DFT results

| Compound | Symmetry | System | Method | Remark | Result | experiment |
|---|---|---|---|---|---|---|
| PdCo2Sn4 | C2/m, monoclinic | +1.6% biaxial strain parallel to (100), zero out-of-plane strain | HSE06 | - | density of states within about 0.2 eV of the Fermi energy 0.381 states/eV per atom | - |
| URuSb2 | P4/nmm | - | LDA | - | mean atomic volume 20.6 A^3/atom | - |
| Nb2NiSb | P21/m | - | r2SCAN | - | incompressibility 170 GPa | - |
| Si5S6 | C2/m, monoclinic | -1.6% [100] uniaxial strain | PET-OMAD-S (machine-learned potential) | - | strain energy 1.068 meV per atom; σ_uniaxial (tensile > 0) -1.253 GPa | - |
| Ca2TeF2 | P-3m1, trigonal | - | HSE06 | - | computed direct band gap 2.450 eV | - |
| Hf3NbCN3 | Amm2, orthorhombic | - | PET-OMat-S (machine-learned potential) | - | enthalpy of formation -1.46 eV atom⁻¹ | - |
| AgRu2Al3In | Amm2, orthorhombic | biaxially strained by +1.2% in the (001) plane | r2SCAN | - | density of states within about 0.4 eV of the Fermi energy 0.377 states/eV per atom; strain energy 2.251 meV per atom; mean biaxial stress (tension positive) 2.071 GPa | - |
| Ti3RuZn2 | P4/mmm | +3% uniaxial strain along [001] | HSEsol | - | computed energy band gap 0.00 eV | - |
| SrBi2NbO6 | R3, rhombohedral | - | r2SCAN | - | crystal density 7.521 g/cm^3; mean nearest-neighbour (NN) spacing 2.133 angstrom; unit cell dimension a 6.171 angstrom; cell parameter along the c axis 13.95 angstrom; average distance from the Nb site to its 6 nearest neighbors 2.053 angstrom | - |
| NbMoB2 | Amm2 | - | SevenNet-0 (machine-learned potential) | - | isotropic shear modulus μ (Hill approximation) 76.75 GPa; VRH Young's modulus 210.4 GPa; Poisson's ratio (Voigt–Reuss–Hill average) 0.371; polycrystalline P-wave velocity 6.875 km s⁻¹; transverse wave speed c_T in a polycrystalline solid 3.114 km s⁻¹; Debye temperature from elastic constants 469.5 K | - |
| AuZn3 | Pmm2, orthorhombic | - | HSE06 | doubtful: it includes the strain energy of another functional's geometry | enthalpy of formation -0.14 eV atom⁻¹ | AuZn3 (Pm-3n): formation enthalpy = -93.8 kJ/mol (298 K) |
| Ni8Ag | I4/mmm, tetragonal | - | LDA | - | density of states within about 0.2 eV of the Fermi energy 1.835 states/eV per atom; spin polarization near E_F -79.84 %; largest local magnetic moment (spin contribution) 0.585 Bohr magnetons | - |